Computed values

We ran r²SCAN on HSE06 geometries on Ti replacing Al paired with C replacing N in wurtzite AlN (charge +1, spin 1/2, about C3v symmetry, nucleus: Ti with 3 N at 1.92 Å and 1 C at 1.97 Å, part of the defect, 1.97 Å from the atom with the most spin) (remark: transition-metal guests' couplings missed their lab check; the orbital term is left out, and may be large; in a test radical the isotropic part was over 25% off the all-electron value) and found that its A_dip(⁴⁷Ti) (A∥ = A_iso + 2A_dip) is -7.72 MHz.
When CoCl2 adsorbed on Co/Si-terminated CoSi(100) precovered with 13.7 Si per nm² (1.17 nm² cell) is calculated with RPBE//rev-vdW-DF2 (remark: the same calculation in rev-vdW-DF2 missed its lab check on clean surfaces; it may split as it lands), the adsorption energy (negative values indicate binding) is -2.38 eV and the ΔΔE_ads vs. clean surface (positive = weaker binding) is 0.22 eV.
When gaseous InFCl2 (name: dichlorofluoroindium) is calculated with G0W0@ωB97X-D3(BJ)//ωB97X-D3(BJ) (remark: not checked against measurements), the ionisation energy of occupied level 8, counted from the highest, degenerate levels grouped is 16.0 eV, the ionisation energy of occupied level 9, counted from the highest, degenerate levels grouped is 25.0 eV, the ionisation energy of occupied level 10, counted from the highest, degenerate levels grouped is 26.7 eV, the ionisation energy of occupied level 11, counted from the highest, degenerate levels grouped is 27.0 eV and the ionisation energy of occupied level 12, counted from the highest, degenerate levels grouped is 35.4 eV.
We ran B2GP-PLYP-D3(BJ)//ωB97X-D3(BJ) on the gas-phase dissociative ionization e⁻ + GaH(NMe2)2 → GaH(NMe2) + NMe2⁺ (rearranged) + 2 e⁻ (remark: not checked against measurements) and found that its thermochemical threshold at 0 K is 8.98 eV.
We ran r²SCAN + harmonic transition-state theory on an ordinary near-interface As–As bond in Al2O3/GaAs(001) (As-terminated substrate) (1.5 Å into the GaAs from interface 2, the lower As-terminated (001) face of GaAs against Al2O3, total charge 0, reaction: As-As + H2O → As-OH + H-As) (remark: one path at one site in one model; may include a change elsewhere in the stack; more than one step, with one saddle converged; only H's modes are counted, with one too many at the saddle; no tunnelling; not checked against measurements) and found that its KIE (kH/kD) of the forward reaction at 125 °C is 2.7, its KIE (kH/kD) of the forward reaction at 400 °C is 1.7, its reverse H/D kinetic isotope effect at 125 °C is 1.3 and its reverse H/D kinetic isotope effect at 400 °C is 1.1.
We ran ωB97M-V with measured sublimation enthalpies on the reaction Ni(EtCp)2(g) → Ni(s) + 2 cyclo[C(CHCH3)CHCHCHCH](g) + H2(g) (remark: this method missed its lab check) and found that its ΔrH(298 K) is 1.56 eV.
When the reaction (CH3)2NNH2* → N(CH3)2* + NH2* on Rh(111) precovered with 2.5 Me-amd per nm² (1.57 nm² cell, Me-amd: N,N'-dimethylacetamidinate) is calculated with r²SCAN+rVV10//rev-vdW-DF2 (remark: the same calculation in rev-vdW-DF2 missed its lab check on clean surfaces' barriers; the slab's lower magnetic state isn't used), the ETS − EIS, with the adsorbed reactant as initial state is 0.45 eV.
We ran HSE06 (partly with r²SCAN force constants) + T-matrix and Boltzmann transport on interstitial Fe in monoclinic ZrO2 (P21/c) (charge +3, 3 unpaired electrons, no free-carrier scattering, 1e20 defects/cm³, averaged over directions) (remark: the same calculation in r2SCAN missed its lab check on dopants that give free carriers; the defect's scattering is probably a little low; leaves out scattering by the defect's spin or reorientation; the host's anharmonic force constants fit less well than usual) and found that its κ_lat at 300 K with boundary scattering (L = 20 nm) is 4.40 W/m·K, its κ_lat at 300 K with boundary scattering (L = 100 nm) is 6.20 W/m·K and its κ_lat at 300 K with boundary scattering (L = 1000 nm) is 8.04 W/m·K.
When an O atom (bonded to 2 In and 1 Ga; 2.77 Å from the defect) (the higher in coupling of 2 such) at an O vacancy (charge +2; the missing O was bonded to 2 In and 1 Ga; nearest metals Ga at 2.1 Å, In at 2.4 Å, In at 2.4 Å, In at 3.5 Å and Ga at 3.7 Å) in amorphous In-Ga-Zn oxide (In:Ga:Zn = 3:2:1) is calculated with r2SCAN meta-GGA (remark: such values missed their lab check; a learned potential made the glass), the C_Q(¹⁷O) is 5.32 MHz and the EFG tensor asymmetry is 0.71.
We ran r2SCAN meta-GGA on a single interstitial Pt atom in a-Ru37Ta37N26 (initially placed in the largest voids and relaxed, averaged over sites) (remark: not checked against measurements; a learned potential made the glass) and found that its solution energy relative to bulk Pt is 0.25 eV.
We ran rev-vdW-DF2 on the band of the symmetric Si-C stretch of CH3 bonded to Si (one mode per cell) at the reacting site after the step S-H* + SiMe3(NMe2) → S-SiMe3* + HNMe2 on (110) face of zinc-blende ZnS covered with one H2S per outermost zinc atom, with one in three molecules dissociated into SH and H (simulation cell of 1.2 nm²) (remark: the product may have lower forms) and found that its harmonic frequency is 611 cm-1.
We ran r2SCAN meta-GGA on an O atom (bonded to 4 In; 3.12 Å from the defect) at an O vacancy holding one H (charge +1; as H on metal; the missing O was bonded to 4 In; nearest metals In at 2.0 Å, In at 2.3 Å, In at 2.4 Å, In at 2.8 Å and In at 4.0 Å) in amorphous In2O3 (a-In2O3) (remark: not checked against measurements; a learned potential made the glass; without the cell's charged background, about 0.2 eV higher per unit of positive charge; with the core hole its sign may differ) and found that its initial-state O 1s core-level binding energy shift relative to the O average in the defect-free film is 0.24 eV and its initial-state contribution to the O 1s binding energy shift, referenced to the same atom with no defect present is 0.05 eV.
We ran ωB97M-V/SMD//B3LYP-D4 on the oxidation of the Si-Si bond in the silicon cluster model SiH(SiH3)(OH)-SiH3 by aqueous H2O2/NH3 (multi-step oxidation pathway, 3 extra explicit waters, 1 mol L⁻¹ pre-associated etchant) (remark: this method missed its lab check) and found that its Eel(reactant complex) − Eel(separated reactants) is -40.9 kJ mol⁻¹, its electronic energy change from the isolated reactants to the first TS (silicon–oxygen bond formation and hydrogen transfer) is -14.8 kJ mol⁻¹, its E_elec rel. to isolated reactants (INT, adduct) is -36.7 kJ mol⁻¹, its Eel(TS2) − Eel(separated reactants) for Si-O bond formation, Si-Si and O-O bond cleavage and H transfer is -20.2 kJ mol⁻¹ and its product complex (PC) electronic energy relative to infinitely separated reactants is -574.9 kJ mol⁻¹.
When a substrate-free Hf0.5Zr0.5O2 film 6 cation layers thick, cut parallel to the (111) plane of the monoclinic P21/c crystal (layer-ordered Hf/Zr, no adsorbates, 2 Y on Hf sites with 1 O vacancy per 49 Å² cell, dopants in the middle layers) is calculated with r²SCAN on r²SCAN+rVV10 geometries (remark: not checked against measurements), the E_sol vs. Y2O3 (bixbyite, consumed) and HfO2 (monoclinic, released) is 0.689 eV per Y and the abs. change in face-to-face E_vac offset (doped vs. undoped) is 0.25 eV.
When one Ar atom in non-crystalline TiSi2O6 (at one cell's bottleneck, in a ring of 2 Ti, 4 Si and 6 O atoms, centred 1.86 Å from the nearest atom of the undisturbed glass, closest contact Ar to O 2.66 Å, at the transition state) is calculated with r²SCAN+rVV10 (remark: a learned potential made the glass), the Ar Bader charge is -0.02 e, the greatest distance moved by any atom of the glass is 0.84 Å and the strain energy stored in the glass is 0.52 eV.
We ran binary-encounter-Bethe (BEB) theory on G0W0 levels//ωB97X-D3(BJ) on gaseous SiH2(py) (name: dihydrido(pyridine)silicon) (remark: not checked against measurements) and found that its total electron ionization cross section at 8 eV is 0.479 Å², its total electron ionization cross section at 10 eV is 1.44 Å², its total electron ionization cross section at 12 eV is 2.65 Å², its total electron ionization cross section at 15 eV is 4.88 Å², its total electron ionization cross section at 20 eV is 8.69 Å² and its total electron ionization cross section at 30 eV is 14.0 Å².
We ran r²SCAN-D4/SMD//B3LYP-D4 with no outer waters on the aqueous conversion of [Mn(C2O4)2(H2O)2]²⁻ (distorted octahedral, sextet, ligand bound by 4 carboxyl O) to [Mn(C2O4)2(H2O)]²⁻ (trigonal bipyramidal, sextet, ligand bound by 4 carboxyl O) (balanced by liquid water; ligand, in any protonation state: oxalate) (remark: not checked against measurements) and found that its standard-state Gibbs free energy change (25 °C) is 1.6 kJ mol⁻¹.
We ran r²SCAN+rVV10//rev-vdW-DF2 on the reaction RuCp2(g) + 15/4 Al(CH3)3(g) → RuAl(s) + 11/4 AlCp(g) + 15/2 CH4(g) (remark: this method missed its lab check, putting depositions too far uphill) and found that its reaction energy from total electronic energies is -1.61 eV, its reaction Gibbs energy at 200 °C with all gaseous species at partial pressures of 1 bar is -3.91 eV, its reaction Gibbs energy at 300 °C with all gaseous species at partial pressures of 1 bar is -4.39 eV and its reaction Gibbs energy at 400 °C with all gaseous species at partial pressures of 1 bar is -4.84 eV.
We ran PBEsol ΔSCF on HSE06 geometries on an added Cl atom (bonded to 1 Zr at 2.42 Å and 2 Hf at 2.52 to 2.82 Å; 0.6 Å into the orthorhombic Hf0.5Zr0.5O2 from the interface) at an O vacancy with added Cl (charge 0; spin moment 1 μB; 0.6 Å into the orthorhombic Hf0.5Zr0.5O2 from the interface) in a stack of orthorhombic-phase (100) Hf0.5Zr0.5O2 on top of a-SiO2 (remark: atoms' shifts narrowly missed their lab check; one small model of the interface; the alloy is an ordered stand-in; the mean of any spin-split line) and found that its core-level Cl 2p3/2 binding energy (from the valence band maximum of orthorhombic Hf0.5Zr0.5O2, calibrated to one measured line) is 197.27 eV.
We ran r²SCAN+rVV10//rev-vdW-DF2 on CH2OH on the (100) surface of iridium (remark: the same calculation in rev-vdW-DF2 missed its lab check; some starts fell apart, so it may be short-lived) and found that its reaction energy to form it from the gases CH4, H2O and H2 is 0.52 eV.
When diffusion of the interstitial H along the Σ11 (113)[1-10] symmetric tilt grain boundary in fluorite CoSi2 is calculated with r2SCAN meta-GGA (remark: not checked against measurements), the migration activation energy Ea,m parallel to [1-10] is 0.73 eV, the migration activation energy Ea,m parallel to [33-2] is 0.86 eV, the migration barrier along the easiest direction, referenced to bulk is 0.52 eV and the migration barrier in the easiest direction minus the bulk's, plus the segregation energy is 0.02 eV.
We ran binary-encounter-Bethe (BEB) theory on Hartree-Fock orbitals with an ωB97M-V threshold on gaseous CoCp(NMe3) (name: (cyclopentadienyl)(trimethylamine)cobalt) (remark: not checked against measurements) and found that its total electron ionization (EI) cross-section maximum is 25.2 Å² and its electron energy at which the ionization cross section peaks is 82 eV.
We ran r2SCAN meta-GGA on S on O's site next to a vacancy of Ga in β-Ga2O3 (C2/m) (on the Ga site with 4 O neighbours at a mean 1.84 Å and the O site with 3 Ga neighbours at a mean 1.87 Å, net spin 0 μB at charge +1 and 1 μB at charge 0) (remark: one charge is never the lowest (negative U); the same atoms are lower as another defect; it has rearranged away from the named sites; this method missed its lab check) and found that its charge-state transition level (+1/0) referenced to the VBM is 2.70 eV and its charge-state transition level (+1/0) under the CBM is 0.33 eV.
We ran transition-state theory on HSE06-D3(BJ)//r²SCAN+rVV10 with a ωB97M-V cluster correction on the etch step (*N)SiF3 + HF(g) + NH3(g) → *NH + NH3(g) + SiF4(g) (HF breaking the last Si-N back bond, with NH3 as the proton's relay; once the site has reacted with 2 HF; the site also has a dative bond to *NH2) on β-Si3N4(10-10) with a mixed termination of 4.5 NH2 nm⁻² and 4.5 NH nm⁻² (in-plane cell area of 1.32 nm²) (remark: r2SCAN+rVV10 missed its lab check on barriers; the products lie above the transition state; this method's largest rise lies between other states) and found that its log10 of the forward rate constant (s⁻¹) at 25 °C, starting from the adsorbed reactant is -5.2, its log10 of the forward rate constant (s⁻¹) at 250 °C, starting from the adsorbed reactant is 2.1 and its log10 of the forward rate constant (s⁻¹) at 600 °C, starting from the adsorbed reactant is 6.0.